Computed values

AlF3 in Pm-3m (-1% biaxial strain in the (001) plane) was studied in revPBE, where its theoretical smallest direct gap equals 8.714 eV. Measurements on unstrained AlF3 (R-3c) find a band gap of 11.0 eV (approximate value). orthorhombic As1 Ga2 In1 P2 in Imm2 was studied in MACE-MPA-0 (machine-learned potential), where its volume equals 24 Å³/atom. tetragonal lead(II) oxide was studied in rev-vdW-DF2 (remark: doubtful), where its lattice constant c equals 5.039 Å. When it is measured, a = 3.98, c = 5.02 Å (tetragonal). monoclinic ordered Sn0.5Si0.5O2 in C2 (+3% biaxial (100) strain at constant perpendicular cell length) was studied in HSE06@PBE, where its theoretical smallest direct gap equals 4.550 eV.